DFT results

## substitutional Hf on an Ga site near the amorphous HfO2/amorphous InGaZnO4 interface, 2.2 Å into the amorphous InGaZnO4 from interface 1, at a site bonded to 5 O
hybrid DFT (HSE06) results
remark: one site in one model; shallow levels aren't counted
stable charge state across the a-InGaZnO4 band gap: 1 e

## W(110) clean surface, reaction Cu(acac)2 → Cu(acac)* + acac* (dissociative adsorption), 1.13 nm² cell
r2SCAN+rVV10 results
remark: not checked against measurements; other bonds change too
reaction energy relative to the separated reactants: -6.90 eV